GGA-PBEsol gives TaHf2NbSi4 (space group Pmmm) a density of states within about 0.4 eV of the Fermi level of 0.491 states/eV per atom.
GGA-PBEsol gives Au substituting for Pd in PdNiZn2 (space group Pmmm) (1 in 8) a density of states within about 0.4 eV of the Fermi level of 0.329 states/eV per atom.
MS2 gives a C_{Si}^{×} center (site 3 of 4) in TaSi4C5 (space group P3m1) (40 atoms per supercell) a density of states within about 0.4 eV of the Fermi level of 0.175 states/eV per atom.
GGA-PBE gives a neutral Si vacancy (site 2 of 3) in VSi3C4 (space group P3m1) (32-atom cell) a density of states within about 0.4 eV of the Fermi level of 0.305 states/eV per atom, a spin polarisation near the Fermi level of 14.82 %, a net spin moment of the cell of 1.908 μB and a largest spin moment on one atom of 0.339 μB.
PW91 predicts that a P_{C} center in ZrTi2C (space group P6_3/mmc) (doped with 25% phosphorus) has a density of states within about 0.4 eV of the Fermi level of 0.905 states/eV per atom.
GGA-PBEsol gives a neutral H interstitial in WMo2C3 (space group P-6m2) (24-atom cell) a density of states within about 0.4 eV of the Fermi level of 0.167 states/eV per atom.
LDA predicts that a freestanding sheet of TiSSe has a density of states within about 0.4 eV of the Fermi level of 0.265 states/eV per atom.
GGA-PBEsol predicts that Hg substituting for Cu (site 1 of 2) in Cu3AsSe4 (space group I-42m) (1 in 12) has a density of states within about 0.4 eV of the Fermi level of 0.393 states/eV per atom.